Calculations on the PtGe₂(101)/hexagonal BN(0001) interface with r2SCAN+rVV10 yield a minimum interfacial distance of 3.34 angstrom and an interface dipole (ID) of 0.504 eV.
With r2SCAN+rVV10, we obtain for the TlInSe₂(100)/CuInSe₂(101) interface a work per unit area to separate the interface into two free surfaces of 0.406 J m-2, a minimum interfacial distance of 2.68 angstrom and an interface dipole (ID) of -0.256 eV.
With r2SCAN+rVV10, we obtain for the WSe₂(0001)/Nb₂O₅(100) interface a work per unit area to separate the interface into two free surfaces of 0.402 J m-2, a minimum interfacial distance of 3.09 angstrom and an interface dipole (ID) of -0.324 eV.
With r2SCAN+rVV10, we obtain for the CuSe₂(010)/MgPd(110) interface a work per unit area to separate the interface into two free surfaces of 1.72 J m-2, a minimum interfacial distance of 2.46 angstrom and a contact potential difference V_CPD of 1.05 eV.
Calculations on the SrTe(100)/NaI(100) interface with r2SCAN+rVV10 yield a work per unit area to separate the interface into two free surfaces of 0.565 J m-2, a minimum interfacial distance of 3.19 angstrom and an interface dipole (ID) of 0.148 eV.
With r2SCAN+rVV10, we obtain for the Ta(110)/polar orthorhombic hafnia-structured ZrO₂(110) interface a metal–substrate distance of 1.43 angstrom.
Calculations on a (101) slab of Ge₆Mn₆U [Immm] with r2SCAN yield an E_surf of 1.33 J m-2.
Calculations on the CuInSe₂(110)/Li₂S(110) interface with r2SCAN+rVV10 yield a work per unit area to separate the interface into two free surfaces of 1.03 J m-2, a minimum interfacial distance of 2.30 angstrom and an interface dipole (ID) of 1.14 eV.
With r2SCAN, we obtain for AlTh₂ [I4/mcm] a shear modulus of 28 GPa and an E of 74 GPa.
With r2SCAN+rVV10 with HSE06 band edges, we obtain for a LiPb(101̄1) contact on GdTaO₄(111̄) (remark: this method failed a lab check: a barrier's change between two metals on one substrate; 4f levels left out) an electron barrier height of 0.595 eV and a hole barrier height of 5.01 eV.
Calculations on Ta₃Hf/a-ZrO₂ with r2SCAN (remark: a learned potential made the glass; this method failed a lab check: effective work function on HfO₂) yield an eWF of 3.87 eV.
With r2SCAN+rVV10 with HSE06 band edges, we obtain for K₂S(110)/ScNiBi(110) an Ev(K₂S) - Ev(ScNiBi) of -3.39 eV and an Ec(K₂S) - Ec(ScNiBi) of -0.240 eV.
With r2SCAN+rVV10, we obtain for the IrF₃(101̄4)/Ge(110) interface a work per unit area to separate the interface into two free surfaces of 2.99 J m-2, a minimum interfacial distance of 1.91 angstrom and an interface dipole (ID) of 2.95 eV.
Calculations on 1L-WS₂/1L-PtSeS with r2SCAN+rVV10 with HSE06 band edges (remark: this method failed a lab check: barrier for holes) yield an Ev(PtSeS) - Ev(WS₂) of -0.827 eV.
Calculations on Gd₃NbO₇(100)/cubic ZrO₂(110) with r2SCAN+rVV10 with HSE06 band edges (remark: 4f levels left out) yield an Ev(Gd₃NbO₇) - Ev(ZrO₂) of 0.352 eV and an Ec(Gd₃NbO₇) - Ec(ZrO₂) of -0.384 eV.
Calculations on MgNiSi₂ [P2₁/m] with r2SCAN yield a first-step mass gain due to Mg uptake of 34.9 %.